Within DFT (LDA), As2 Cr1 Fe1 in P-3m1, no. 164 (remark: doubtful: it includes the strain energy of another functional's geometry) is found to have a ΔEf of -0.1 eV per atom.

Within DFT-PBEsol, BaHfSb2S2 in P4mm (remark: doubtful: it includes the strain energy of another functional's geometry) is found to have a ΔEf of -1.0 eV per atom.